First-principles data

When a random distribution of Si on the Co sublattice of Co2Si (dicobalt silicide) (space group Pnma, #62) (5% of Co sites or 3.1 defects per 100 total sites, initial magnetic moments parallel) is calculated with PBEsol, the typical distance from Si to the nearest Si is 2.91 Å, the typical distance from Si to the nearest Co is 2.26 Å and the typical distance from Co to the nearest Co is 2.47 Å.